r²SCAN gives Hg8Sb3O4F15 [P1] a density of 6.57 g/cm³ and a cohesive energy of 2.91 eV/atom.